[TM] Mo₂PtPd₆ (C2/m, No. 12), (001) surface plane, 11.6 Å thick film: DOS near EF (about ±0.2 eV) = 1.130 states/eV per atom
[r²SCAN] TaWMo4 (Cmmm), (100) surface, 4.5 Å film: workfunction = 4.48 eV